First-principles data

| Compound | Symmetry | Case | Theory | Density of states within about 0.2 eV of the Fermi energy [states/eV per atom] |
|---|---|---|---|---|
| Y₂Pd₂Cu₃ | #12 | - | LDA | 0.486 |
| Sc3PTe | P21/m | (010) surface, 3.9 Å film | r²SCAN | 0.897 |